{"compound": "α-Al2O3", "space_group": "R-3c", "system": "F on O's site next to Y on Al's site, charge 0, spin 1/2, about C1 symmetry, nucleus: Al with 6 O at 1.77 to 2.00 Å, 3.6 Å from the atom with the most spin", "method": "PBEsol on HSE06 geometries", "remark": "this charge is never the stable one", "²⁷Al quadrupolar coupling constant [MHz]": -7.44, "Voronoi atomic spin population ρ [electrons]": 0.007}
{"compound": "2H-aluminium nitride", "system": "Ca(Al)–Ca(Al) center, charge +1, spin 3/2, about C1 symmetry, nucleus: Al with 4 N at 1.86 to 1.90 Å, 3.92 Å from the atom with the most spin", "method": "HSE06", "remark": "the ground state is unsure", "²⁷Al quadrupolar coupling constant [MHz]": 6.52, "EFG asymmetry parameter η": 0.69, "Voronoi atomic spin population ρ [electrons]": -0.005, "s-orbital spin population in the atom's PAW sphere [electrons]": -0.003, "p-orbital spin population in the atom's PAW sphere [electrons]": -0.006, "atomic d spin population ρd (PAW sphere) [electrons]": 0.003}